First-principles data

Within HSE06, Mn_Si in β-Si₃N₄ (charge -1, spin 2, about Cs symmetry, nucleus: Si with 4 N at 1.69 to 1.75 Å, 3.1 Å from the atom with the most spin, mean of 2 alike) (remark: the isotropic part lacks core polarization) is found to have an isotropic part of the ²⁹Si hyperfine tensor of -5.14 MHz and an anisotropic HF interaction constant b for ²⁹Si (defined by A∥ = a + 2b) of -0.65 MHz. Zn on Si's site next to interstitial Cu in diamond cubic Si [Fd-3m] (charge 0, spin 1/2, about Cs symmetry, nucleus: Si with 4 Si at 2.35 to 2.36 Å, 3.81 Å from the atom with the most spin, mean of 2 alike) was studied in PBEsol on HSE06 geometries (remark: the isotropic part lacks core polarization), where its isotropic part of the ²⁹Si hyperfine tensor equals -4.88 MHz and its anisotropic HF interaction constant b for ²⁹Si (defined by A∥ = a + 2b) equals -2.15 MHz. Fe on Si's site in 4H-SiC [P63mc] (4H polytype, charge +2, spin 1, on the hexagonal site of Si, about C3v symmetry, nucleus: Si with 4 C at 1.87 to 1.93 Å, 3.11 Å from the atom with the most spin, mean of 3 alike) was studied in PBEsol on HSE06 geometries (remark: may be spin-contaminated; the isotropic part lacks core polarization), where its isotropic part of the ²⁹Si hyperfine tensor equals -3.01 MHz and its anisotropic HF interaction constant b for ²⁹Si (defined by A∥ = a + 2b) equals -1.56 MHz. Within PBEsol on HSE06 geometries, C on O's site next to interstitial Cu in alpha-quartz SiO2 [P3221] (charge +1, spin 1, about C1 symmetry, nucleus: Si with 3 O at 1.61 to 1.62 Å and 1 C at 1.79 Å, 1.79 Å from the atom with the most spin) (remark: the ground state is unsure; the isotropic part lacks core polarization) is found to have an isotropic part of the ²⁹Si hyperfine tensor of 15.4 MHz and an anisotropic HF interaction constant b for ²⁹Si (defined by A∥ = a + 2b) of -1.27 MHz. Within HSE06, B_Si in sinoite (Si₂N₂O) (charge 0, spin 1/2, about C1 symmetry, nucleus: Si with 1 O at 1.61 Å and 3 N at 1.69 to 1.81 Å, 1.81 Å from the atom with the most spin, mean of 2 alike) (remark: the isotropic part lacks core polarization) is found to have an isotropic part of the ²⁹Si hyperfine tensor of 26.9 MHz and an anisotropic HF interaction constant b for ²⁹Si (defined by A∥ = a + 2b) of 0.28 MHz.